DFT results

| formula | space group | system | method | remark | result |
|---|---|---|---|---|---|
| InP | - | sulfur incorporated on the phosphorus sublattice paired with the hydrogen interstitial (S<sub>P</sub>–H<sub>i</sub>), lowest-energy structure taken separately for each charge | HSE06 | the pair may not be bound | ε(+2/0) − E<sub>VBM</sub> at ΔV/V = -1.5% (hydrostatic) 0.788 eV; ε(+2/0) − E<sub>VBM</sub> at ΔV/V = +1.5% (hydrostatic) 0.867 eV; (+2/0) transition level above the valence band maximum under +2% biaxial (001) in-plane strain, for the lowest-energy orientation 0.761 eV; defect level E(+2/0) − E<sub>v</sub> in the most stable orientation, uniaxially stressed along [110] to -1% strain 0.769 eV; defect level E(+2/0) − E<sub>v</sub> in the most stable orientation, uniaxially stressed along [110] to +1% strain 0.813 eV |
| α-cristobalite SiO2(101) with 4.9 single silanols per nm² | - | loss peak (mostly the antisymmetric Si-O stretch of O bonded to two Si) in the infrared difference spectrum (after less before, reacting groups only, field normal to the surface, 20 cm-1 line width) of the step O-SiMe3* + Sn(NMe2)4 → O-Sn(NMe2)3* + SiMe3(NMe2) (earlier: SiMe3(NMe2) binds at O-H and loses NMe2 as HNMe2), 1.6 nm² cell | r²SCAN+rVV10 | such values missed their lab check in r2SCAN+rVV10; the product may have lower forms | harmonic normal-mode frequency 1087 1/cm |
| YSi | Cmcm, no. 63 | oxygen interstitial paired with the yttrium vacancy (O<sub>i</sub>–V<sub>Y</sub>), in a hole beside the vacant site | PBEsol + defect scattering theory | not checked against measurements; probably only metastable against splitting into two defects | average residual resistivity per at.% over crystal directions, dilute limit 75.4 μΩ cm per at.% |
| alpha-Al2O3 | R-3c | W on Al's site, net spin 0 μB at charge +3 and 1 μB at charge +2 | HISS | a lower state was found; such values missed their lab check | vertical luminescence energy for conduction-band electron capture, initial defect charge +3 5.43 eV; vertical photoionisation energy for electron release from charge state +2 8.07 eV; vertical emission energy for radiative hole capture at charge state +2 1.38 eV; vertical photoionization energy for hole emission from charge state +3 4.01 eV |
| Ge dangling bond with three Ge back-bonds in the near-interface region of Ge(001) covered by HfO<sub>2</sub> | - | 0.7 Å into the Ge from interface 2, the lower (001) face of Ge against HfO2, total charge 0, reaction: Ge-H + HF → Ge-F + H2 | HISS + transition-state theory with a kT/h prefactor | one path at one site in one model; an end point may not be fully relaxed; more than one step, with one saddle converged; HSE06 and r2SCAN have different tops; not checked against measurements | base-10 logarithm of the reverse rate constant (s⁻¹) including zero-point energy at 125 °C 3.5; base-10 logarithm of the reverse rate constant (s⁻¹) including zero-point energy at 400 °C 7.6 |
| monoclinic ZrO<sub>2</sub> | P2<sub>1</sub>/c, no. 14 | carbon incorporated on the oxygen sublattice paired with yttrium incorporated on the zirconium sublattice (C<sub>O</sub>–Y<sub>Zr</sub>), charge +2, spin 1/2, on the O site with 3 Zr at a mean 2.09 Å, about C1 symmetry, nucleus: Zr with 7 O at 2.10 to 2.23 Å, 2.93 Å from the atom with the most spin | DD-PBE0 on HSE06 geometries | the isotropic part is numerically unsure by about 3 MHz; the isotropic part lacks core polarization | isotropic ⁹¹Zr HFCC -10.2 MHz |
| zirconium-doped In<sub>2</sub>O<sub>3</sub> (Ia-3) containing 4.8×10²⁰ cm⁻³ of substitutional Zr_In (1.56% of that sublattice) | - | periodically repeated neutral dopants, site with 6 O neighbors and point symmetry 2, r2SCAN lattice constants of the pristine host, no SOC | LAK on r²SCAN geometries | the same calculation in HSE06 missed its lab check; another form is close in energy, and other methods may prefer it | calculated ΔE<sub>g</sub> on doping (host-like band edges) 0.049 eV |
| S/S-interfaced GaSe-type Ga<sub>2</sub>SSe bilayer, atomic planes Se-Ga-Ga-S-S-Ga-Ga-Se from the bottom, sliding AbbA BccB to AbbA CaaC | - | stacking listed bottom to top, anions in uppercase | rev-vdW-DF2 | the same calculation in r2SCAN+rVV10 missed its lab check; sensitive to the choice of valence shells | domain wall width w<sub>shear</sub> (FK model) 4.06 nm |
| reactant-side complex (gas-phase ligand exchange, ReCl<sub>5</sub> + Zn(C<sub>2</sub>H<sub>5</sub>)<sub>2</sub> → Re(C<sub>2</sub>H<sub>5</sub>)Cl<sub>4</sub> + Zn(C<sub>2</sub>H<sub>5</sub>)Cl) | - | triplet state | PBE0-D3(BJ)//ωB97X-D3(BJ) | not checked against measurements; strong spin-orbit coupling is left out | relative enthalpy at 298 K (vs. separated reactants) -24.2 kJ mol⁻¹ |
| O vacancy near the o-HfO<sub>2</sub>(100)/a-Al<sub>2</sub>O<sub>3</sub> interface | - | site in the amorphous Al<sub>2</sub>O<sub>3</sub> film, 1.9 Å off interface 2, CN = 3 (Al) | TASK | one site in one model; shallow levels aren't counted; a lower structure may be missing | thermodynamically stable charge state at E<sub>F</sub> = E<sub>VBM</sub> of orthorhombic HfO<sub>2</sub> 2 e; stable charge q for E<sub>F</sub> at the CBM of orthorhombic HfO<sub>2</sub> 0.00 e |
| reactant-side complex (gas-phase ligand exchange, Sc(CH<sub>3</sub>)<sub>2</sub>Br + Al(CH<sub>3</sub>)<sub>3</sub> → Sc(CH<sub>3</sub>)<sub>3</sub> + Al(CH<sub>3</sub>)<sub>2</sub>Br) | - | S = 0 | ωB97X-D3(BJ) | - | d(Al–Br) for the bond formed by the reaction 4.71 Å; Al-Br Mayer bond order (bond formed by the reaction) 0.00 |
| Si | - | substitutional platinum impurity paired with a substitutional tin impurity (Pt<sub>Si</sub>–Sn<sub>Si</sub>), lowest-energy structure taken separately for each charge | r2SCAN | the spin is unsure | lowest principal elastic dipole moment at charge 0 (positive sign: defect expands the lattice) -0.6 eV; intermediate principal elastic dipole component, charge 0 (sign convention: positive = expansive) 1.2 eV; elastic dipole tensor, max. principal value (q = 0, > 0 for expansion) 16.6 eV |
| pristine Ag(111) | - | ordered monolayer of the phosphonic acid C11H25O4P (R-PO(OH)2 → RPO3H* + ½ H2, R = 11-hydroxyundecyl), molecular coverage 3.47 nm⁻², 1 per periodic cell | optB88-vdW on rev-vdW-DF2 geometries | not checked against measurements; noisy by about 0.05 eV | substrate work function before coating 4.82 eV |
| amorphous In-Ga oxide (In:Ga = 1:5) | - | Ga atom (bonded to 5 O; 2.55 Å from the defect) at an O vacancy (charge +2; the missing O was bonded to 1 In and 2 Ga; nearest metals In at 2.3 Å, Ga at 2.5 Å, Ga at 2.9 Å, Ga at 3.1 Å and Ga at 3.3 Å) | r2SCAN | not checked against measurements; a learned potential made the glass; includes a lasting rearrangement of the glass; without the cell's charged background, about 0.2 eV higher per unit of positive charge; with the core hole its sign may differ | initial-state Ga 1s core-level shift (CLS) from the mean Ga binding energy in the defect-free film 0.46 eV; Ga 1s binding energy shift without final-state effects, relative to the same atom in the absence of the defect -0.31 eV |
| amorphous Ga-Zn oxide (Ga:Zn = 2:1) | - | O atom (bonded to 4 Ga at 1.85 to 2.25 Å), defect-free, quenched sample 4 | HSE06 on r²SCAN geometries | such values missed their lab check; a learned potential made the glass; the sign means little, as η is near 1 | C_Q(¹⁷O) -2.47 MHz |
| oxygen vacancy with incorporated nitrogen near the interface between amorphous SiO<sub>2</sub> and the amorphous InGaZnO<sub>4</sub> beneath it | - | z = 5.6 Å into amorphous SiO<sub>2</sub>, with z = 0 at interface 1 | HISS | one site in one model; shallow levels aren't counted; the passivant doesn't stay bonded at the defect; includes a wider rearrangement of the stack; a more oxidized form may be more stable; a charge that is stable in HSE06 wasn't tried in r2SCAN; its depth differs with its charge | most stable defect charge state with the Fermi energy at the amorphous InGaZnO<sub>4</sub> valence-band edge 5 e; equilibrium charge state at E<sub>F</sub> = E<sub>C</sub> in a-InGaZnO<sub>4</sub> -1 e |
| Pb<sub>2</sub>ZrTiO<sub>6</sub> | R3m, no. 160 | iridium incorporated on the titanium sublattice (Ir<sub>Ti</sub>) | r2SCAN | - | shortest Ir–O bond length, q = +1 1.90 Å; Ir off-site displacement, q = +1 0.06 Å; shortest Ir–O bond length, q = 0 1.99 Å; Ir off-site displacement, q = 0 0.11 Å; shortest Ir–O bond length, q = -1 2.04 Å; Ir off-site displacement, q = -1 0.11 Å |
| CH<sub>3</sub>CNCH(CH<sub>2</sub>)CH<sub>2</sub>* dissociation to CH<sub>2</sub>CH(CH<sub>2</sub>)N* + CH<sub>3</sub>C* on NiAl(100)-Al | - | - | harmonic transition-state theory on rev-vdW-DF2 | this method missed its lab check on barriers | log10(k<sub>f</sub>/s⁻¹) at 200 °C 6.8; log10(k<sub>f</sub>/s⁻¹) at 300 °C 7.8; log10(k<sub>f</sub>/s⁻¹) at 400 °C 8.5; common logarithm of the rate constant of the back reaction in s⁻¹ per site, at 300 °C and unit coverages 0.7 |
| gaseous ScCl2(NiPr2) | - | name: dichloro(diisopropylamido)scandium | ωB97M-V//ωB97X-D3(BJ) | not checked against measurements | ionisation energy (vertical) 8.23 eV; AIE 7.74 eV; E(neutral) − E(anion) with both at the neutral equilibrium geometry 0.11 eV; adiabatic electron affinity E<sub>ea</sub> 1.01 eV; negative-ion vertical detachment energy 1.37 eV |
| CH<sub>2</sub>CHCHCH<sub>2</sub>-precovered Mo(110) (1.8 CH<sub>2</sub>CHCHCH<sub>2</sub> per nm²) with adsorbed CH<sub>2</sub>CH<sub>2</sub>I | - | lateral cell area: 1.12 nm² | rev-vdW-DF2 | an adsorbed state may be short-lived; the layer has a lower arrangement that the search missed | shortest C-Mo distance (adsorbate C, surface Mo) 2.31 Å; shortest H-Mo distance (adsorbate H, surface Mo) 2.15 Å; shortest I-Mo distance (adsorbate I, surface Mo) 2.80 Å; longest intra-adsorbate C-H bond length 1.13 Å; intra-adsorbate C–C bond length 1.48 Å; C–I bond length in the adsorbate 2.35 Å |
| amorphous InGaZnO_x (In/Ga/Zn molar ratio 1/1/2) | - | O atom (neighbours Ga at 1.82 Å (which has 3 O), Zn at 1.96 Å (4 O), In at 2.02 Å (4 O); 2.8 Å from the defect) at an O vacancy with one H 2.2 Å away (charge 0; as H on metal; the missing O was bonded to 2 Ga and 1 Zn; the metals nearest to the vacant site are Ga at 1.9 Å, Zn at 2.5 Å, Ga at 2.7 Å, Zn at 3.1 Å and Zn at 3.2 Å) | r2SCAN | a learned potential made the glass; this form is never the stable one in HSE06 | spin-up minus spin-down s-electron count in the atomic PAW sphere 0.005 electrons; spin-up minus spin-down p occupancy of the atom's PAW sphere 0.049 electrons |
| MgO | Fm-3m | Au on Mg's site, net spin 2 μB at charge +1 and 1 μB at charge 0 | HSE06 | the spin is unsure; such values missed their lab check | 0 K emission peak width (FWHM) for capture of a VBM hole by the 0 charge state 0.66 eV |
| orthorhombic (Pca2_1) Hf<sub>0.5</sub>Zr<sub>0.5</sub>O<sub>2</sub>(001) ferroelectric capacitor with W(110) electrodes at zero bias | - | thickness: 8 cation planes, alloy: ordered, electrodes: bcc W strained to the film, model: abrupt, single-domain, P reference: cubic fluorite, top interface: 100% Al on the outermost cation sites and 1/2 O removed per site, P direction: bottom to top | RPBE on r²SCAN+rVV10 geometries | the same calculation in HSE06 missed its lab check | conduction-band offset from the electrode Fermi level (P toward the interface) 1.48 eV |
| wet-etch step in which H<sub>3</sub>PO<sub>4</sub> in water breaks the Mo-O bond of the MoO<sub>3</sub> cluster model MoO<sub>2</sub>(OH)-OMoO<sub>2</sub>OH | - | extra explicit H2O: 4, etchant: 1 mol/L, path: alternative to lowest found, mechanism: metal binds incoming group first | r²SCAN-D4/SMD//B3LYP-D4 | this method missed its lab check; the metal has fewer neighbors than in many solids, so may react far more easily than its film; the metal may hold too few waters; ωB97M-V's barriers on metals are below measured ones; forms with a further bridge, which can be much lower, were left out | largest free energy barrier at 25 °C measured from the reactants or any preceding minimum 37.7 kJ mol⁻¹ |